DFT results

Task: estimate the r2SCAN meta-GGA result for ordered Ba0.5Sr0.5Zn (space group R3m).
Answer: lattice parameter along the a axis 4.594 Å and lattice parameter c 24.41 Å

Q: What does HSE06 hybrid DFT give for Se substituting for O (next to 2 Nb) in KNbO3 (space group P4mm) (1 in 24) (remark: doubtful: it includes the strain energy of another functional's geometry)?
A: The energy of substitution is 5.42 eV.

Q: What does GGA-PBEsol give for a neutral silver-on-palladium antisite (AgPd) in AgCa4Pd (space group P4/mmm) (24-atom supercell, referenced to the pure elements)?
A: The ΔEf is 1.03 eV.

Task: estimate the WC result for Ge3Ta4V (space group C2/c).
Answer: density of states N(E) averaged over approximately EF ± 0.4 eV 0.561 states/eV per atom

Task: estimate the DFT-LDA result for a neutral missing indium atom (VIn) in Ag2InLa5 (space group I4/mcm) (32-atom supercell).
Answer: density of states N(E) averaged over approximately EF ± 0.4 eV 1.322 states/eV per atom

Q: What does HSE06+D3(BJ) give for MoNbSe4 (space group C2/m)?
A: The density of states N(E) averaged over approximately EF ± 0.4 eV is 0.377 states/eV per atom.

Task: estimate the PET-OMat-S (machine-learned potential) result for Fe4Mn5NiPd2Pt4 (space group P2/m) (remark: not the ground state).
Answer: V/N 13.7 Å3/atom

Task: estimate the PET-OMat-S (machine-learned potential) result for Ag3Cl5 (space group C2/m) (remark: doubtful: it relaxed to a cell whose proportions differ from the given one's by over 8%).
Answer: formation energy from the elements -0.59 eV per atom

Task: estimate the r2SCAN meta-GGA result for a (101)-oriented Ga3Nb4V surface (space group I4/mcm) (8.9 Å thick).
Answer: surface formation energy 2.32 J m⁻²

Task: estimate the HSE06+D3(BJ) result for ordered TaMo0.5W0.5S4 (space group Pmm2).
Answer: bulk modulus K 72 GPa

Task: estimate the r2SCAN meta-GGA result for a mercury-on-gallium substitution (HgGa) in Ga2Se2Te (space group I4_1md) (sublattice concentration 1/16).
Answer: energy of substitution 1.80 eV

Task: estimate the GGA-PBEsol result for a (110)-oriented HfMn2Ta surface (space group P4/mmm) (8.7 Å thick).
Answer: surface formation energy 2.74 J m⁻²

Task: estimate the r2SCAN+D3(BJ)+SOC result for O substituting for S (site 3 of 5) in Sn4S5SeTe2 (space group Pm) (1 in 10).
Answer: density of states N(E) averaged over approximately EF ± 0.4 eV 0.198 states/eV per atom

Q: What does r2SCAN+SOC give for a phosphorus-on-tellurium substitution (PTe) in CuInSTe (space group Cc) (sublattice concentration 1/8) (remark: doubtful: it includes the strain energy of another functional's geometry)?
A: The energy of substitution is 0.67 eV.

Task: estimate the r2SCAN-L result for a phosphorus-on-silicon substitution (PSi) (site 5 of 7) in ordered Ge0.0625Si0.9375 (space group R3) (sublattice concentration 1/30).
Answer: density of states N(E) averaged over approximately EF ± 0.4 eV 0.189 states/eV per atom

Q: What does r2SCAN+rVV10 give for a rhodium-on-titanium substitution (RhTi) in gamma AlTi (sublattice concentration 1/16)?
A: The density of states N(E) averaged over approximately EF ± 0.4 eV is 0.798 states/eV per atom.

Task: estimate the MVS result for a (010)-oriented AgAuS2 surface (space group C2/m) (5.4 Å thick).
Answer: density of states N(E) averaged over approximately EF ± 0.2 eV 0.803 states/eV per atom

Task: estimate the r2SCAN+D3(BJ) result for a neutral missing magnesium atom (VMg) in BaMgO8S2 (space group R-3) (48-atom supercell, referenced to the pure elements).
Answer: ΔEf 11.53 eV

Q: What does r2SCAN meta-GGA give for a cesium-on-rubidium substitution (CsRb) (10-fold site) in ordered Rb2S0.5Se0.5 (space group R-3m) (sublattice concentration 1/16)?
A: The lattice parameter along the a axis is 5.612 Å, the lattice parameter c is 27.48 Å, the mean dopant–neighbour distance over the 10 closest atoms is 3.758 Å and the volume change per atom is 0.994 %.

Q: What does TM give for a (101)-oriented B4Y surface (space group P4/mbm) (5.2 Å thick)?
A: The workfunction is 3.96 eV.
In the lab, B4Y (phase not stated) shows a work function of 3.2 eV (1530 to 1890 K, Richardson value, powder cathode on Ta after conditioning, thermionic emission).

Q: What does r2SCAN meta-GGA give for the (11-20) surface of InGaAl3P5 (space group R3m) (3.9 Å film)?
A: The avg. NN distance rNN is 2.305 Å, the film thickness (nucleus to nucleus) is 2.715 Å and the smallest interatomic separation is 2.278 Å.

Q: What does r2SCAN meta-GGA give for ordered Ge0.5Si3Sn0.5C3 (space group Cm)?
A: The lattice parameter along the a axis is 14.31 Å, the lattice parameter b is 3.215 Å and the lattice parameter c is 8.039 Å.

Q: What does HSEsol give for ordered Mg0.5Zn0.5Pb3S3Se (space group Imm2)?
A: The electron effective mass is 0.28 m_0.

Task: estimate the GGA-PBEsol result for a neutral missing iron atom (VFe) (next to 2 Co, 6 Fe and 4 Ni) in Co3Fe4Ni3 (space group Pm) (40-atom supercell, referenced to the pure elements) (remark: doubtful).
Answer: ΔEf 1.98 eV